Calculated properties

- NbTaCSi (R3m): GGA-PBE V/N 14 Å3/atom